compound, space group, method, result
Sc2Cu3Ga4, Cmce, DFT (r2SCAN), ω_p 3.80 eV; RMS Fermi velocity 4.03 ×10⁵ m/s; resistivity–mean free path product (ρλ) 15.0 ×10⁻¹⁶ Ω m²; lowest plasma frequency ω_p 3.37 eV; maximum plasma energy ħω_p 4.27 eV; ρ_0λ along the best axis 12.2 ×10⁻¹⁶ Ω m²
Er2Co3Ga9, Cmcm, DFT (r2SCAN), number of 5d electrons per erbium atom in filled states 2.4; normalized first moment of the occupied Er 5d projected density of states about E_F -2.86 eV; number of 3d electrons per cobalt atom in filled states 8.0; normalized first moment of the occupied Co 3d projected density of states about E_F -1.47 eV; number of 4s electrons per gallium atom in filled states 1.0; normalized first moment of the occupied Ga 4s projected density of states about E_F -6.70 eV
RbAgHfS3, "P2_1/m, No. 11", r2SCAN shifted to the HSE06 gap, n(0) 2.39; high-frequency dielectric constant ε_∞ 5.73; refractive index at 589 nm 2.59; birefringence in the long-wavelength limit 0.217; optical birefringence at 589 nm 0.313; direct-transition absorption onset at α = 1 × 10⁴ cm⁻¹ 2.55 eV
sodalite-type strontium sulphoaluminate, "I-43m, No. 217", DFT (r2SCAN), m_e* 0.51 m_e